yttrium iridium silicide YIr3Si7 [R-3c], 193Ir Mössbauer spectrum; r2SCAN; Ir isomer shift δ (vs. Ir metal) 0.45 mm/s
Nb-Mn-Ir compound Nb2Mn3Ir [C2/m], 193Ir Mössbauer spectrum; r2SCAN; Ir isomer shift δ (vs. Ir metal) 1.82 mm/s